Computed values

LiMgInO<sub>3</sub> in #44, (010) facet, film thickness 6.4 Å | HSEsol | computed min. direct gap 3.636 eV
SrLa<sub>2</sub>Cu<sub>3</sub>Ag<sub>3</sub> in #189 | rMS-RPBEl | density of states N(E) averaged over approximately E<sub>F</sub> ± 0.4 eV 0.612 states/eV per atom
KYIn<sub>2</sub>Cl<sub>6</sub> in #146, substitutional cadmium impurity at the indium site (site 2 of 2), 1 of 6 replaced | HSE06 | unit cell dimension a 7.709 Å | unit-cell edge length c 19.75 Å | average bond length at the dopant site (6 nearest neighbors) 3.095 Å | per-atom volume change ΔV/V<sub>0</sub> -1.187 %
Ba2LiCuAs2 in Amm2 | PET-MAD-S 1.6 (machine-learned potential) | atomic volume 30.2 A^3/atom
Ca<sub>2</sub>HfPt<sub>4</sub>Ga<sub>3</sub> in #115, neutral carbon interstitial, simulation box of 30 atoms | HISS | density of states N(E) averaged over approximately E<sub>F</sub> ± 0.4 eV 0.284 states/eV per atom
In<sub>4</sub>Al<sub>7</sub>GeP<sub>12</sub> in #1, middle impurity pair | HSE06 | computed max. energy gap near E<sub>F</sub> 1.231 eV | computed electronic gap between occupied and empty levels 0.704 eV
BaMgIn<sub>3</sub> in #119, (100) facet, film thickness 9.5 Å | vdW-DF-C09 (remark: doubtful: it includes the strain energy of another functional's geometry) | surface formation energy 0.90 J m-2
Cr<sub>2</sub>TiO<sub>4</sub> in #15, substitutional niobium impurity at the titanium site, 1 of 4 replaced | GGA-PBEsol (remark: doubtful: it relaxed to a cell whose proportions differ from the given one's by over 8%) | total magnetization of the cell 0.579 Bohr magnetons | largest atomic spin magnetic moment 2.839 Bohr magnetons
AgCu2Al in P4mm | GGA-PBEsol | atomic volume 13.5 A^3/atom
PtAg in #129, (110) facet, film thickness 5.9 Å | r²SCAN | vacuum work function 4.80 eV
Y₈TeSeS₆ in #71 | PET-MAD-S 1.6 (machine-learned potential) | atomic volume 22.5 A^3/atom
PdPt<sub>2</sub>Ni<sub>5</sub> in #65 | MACE-MPA-0 (machine-learned potential) | atomic volume 12.8 A^3/atom
LiScIrSb in #216 | vdW-DF-C09 | effective mass of electrons 0.47 m0
LaPdSn in Pnma, (001) surface, 7.9 Å film | HSE06 | density of states N(E) averaged over approximately E<sub>F</sub> ± 0.2 eV 0.516 states/eV per atom
YZr2Zn in P4mm, (110) surface, 4.6 Å film | HSE06 | vacuum work function 3.55 eV
YNi<sub>4</sub>Cu<sub>8</sub> in #12 | OFR2 | density of states N(E) averaged over approximately E<sub>F</sub> ± 0.4 eV 0.624 states/eV per atom
Zr<sub>6</sub>MoAg in #12, substitutional lead impurity at the molybdenum site, 1 of 4 replaced | PET-OMat-S (machine-learned potential) | substitutional energy -0.44 eV
Zr<sub>2</sub>InN in #166 | HSE06 (remark: doubtful: it includes the strain energy of another functional's geometry) | formation energy -1.15 eV/atom
MgTi<sub>2</sub>CrIr<sub>2</sub>Al<sub>2</sub> in #115, substitutional manganese impurity at the iridium site (14-fold site), 1 of 8 replaced | r²SCAN (remark: doubtful: the cells may be in different spin or electronic states, so their differences needn't come from the stated change) | density of states N(E) averaged over approximately E<sub>F</sub> ± 0.4 eV 0.296 states/eV per atom | spin polarization near E<sub>F</sub> 14.23 % | total magnetization of the cell 1.794 Bohr magnetons
Ag<sub>3</sub>Al<sub>5</sub> in #8 | BEEF-vdW | density of states N(E) averaged over approximately E<sub>F</sub> ± 0.2 eV 0.266 states/eV per atom
W<sub>5</sub>RuPt<sub>4</sub> in #123, (101) facet, film thickness 10.8 Å | r2SCAN+SOC | density of states N(E) averaged over approximately E<sub>F</sub> ± 0.2 eV 0.853 states/eV per atom
Pb<sub>2</sub>SnS<sub>3</sub> in #59, (100) facet, film thickness 12.4 Å | HSE06 | electron affinity (EA) 3.35 eV
InAl<sub>3</sub>P<sub>3</sub>As in #160, neutral indium-on-phosphorus antisite (next to 1 Al and 3 In), simulation box of 32 atoms | HSE06 (remark: doubtful) | total magnetization of the cell 0.500 Bohr magnetons | largest atomic spin magnetic moment 0.092 Bohr magnetons
IrPt<sub>2</sub> in #164 | r2SCAN+SOC | density of states N(E) averaged over approximately E<sub>F</sub> ± 0.2 eV 1.391 states/eV per atom | avg. Fermi velocity v<sub>F</sub> 3.714 10⁵ m/s